* amorphous In-Ga oxide (In:Ga = 1:5), Ga atom (bonded to 5 O; 3.88 Å from the defect) (the higher in shift of 2 such) at an O vacancy (charge 0; the missing O was bonded to 3 Ga; nearest metals Ga at 1.4 Å, Ga at 1.6 Å, Ga at 2.8 Å, Ga at 3.2 Å and Ga at 3.4 Å): r2SCAN meta-GGA (remark: not checked against measurements; a learned potential made the glass; with the core hole its sign may differ) ΔEB(Ga 1s, initial state) with respect to the pristine-film Ga average 0.25 eV, ΔEB(Ga 1s, initial state) with respect to the same site in the defect-free cell 0.09 eV